With r2SCAN with the gap of HSE06, with independent particles, we obtain for CaAgI3 (C2/c) an imaginary refractive index k of the film at 193 nm of 1.12 and an optical constant n of the film at a wavelength of 193 nm of 2.25.